Computed values

DFT (r2SCAN) predicts that Fe6Zn2Ga (space group C2/m) has a J_s of 1.58 T and a spin polarization ratio at the Fermi level of -36 %.
DFT (r2SCAN) gives Eu3Ir2H12 (space group P-3m1) an electron effective mass for density of states calculations of 1.9 m0, an effective density of states for electrons at T = 300 K of 6.4e+19 per cm³, an energy offset of the next same-spin conduction band of 0.56 eV, an E_CBM(opposite spin) − E_CBM of 0.26 eV, a hole density-of-states effective mass of 49 m0 and an effective DOS N_v (T = 300 K) of 8.6e+21 per cm³.
DFT (r2SCAN) predicts that KOs2O6 (space group P-1) has an Os 5d partial density of states at the Fermi level per eV per Os atom of 0.66 and an O 2p partial density of states at the Fermi level per eV per O atom of 0.19.
DFT (r2SCAN) gives HfWB₂ (space group Amm2) a resistivity × MFP, worst axis of 37.5 ×10⁻¹⁶ Ω m².
r2SCAN+rVV10 gives the 119Sn Mössbauer spectrum of Rb6Sn2S7 (space group P212121) a site-averaged isomer shift δ_IS (CaSnO₃ or SnO₂ reference) of 1.26 mm/s.
r2SCAN+U+rVV10 shifted to the HSE06 gap gives C₄H₁₂N₂O₁₀P₂V₂ (space group P2₁/c) a refractive index at 589 nm nearly normal to the ab plane of 1.68, a refractive index along the b axis at 589 nm of 1.70 and a principal refractive index at 589 nm (9° from a) of 1.79.
r2SCAN+rVV10 gives Cs₃Ce₃ThSe₈ (space group R3̄m) a total magnetic moment per atom of 0.1 μ_B/atom.
DFT (r2SCAN) predicts that ScHf₄Zr₄ (space group I4/mmm) has a spectral extent of optical hyperbolicity of 0.00 eV and a mean imaginary dielectric constant ε₂ due to interband transitions at wavelengths of 800 to 2500 nm of 37.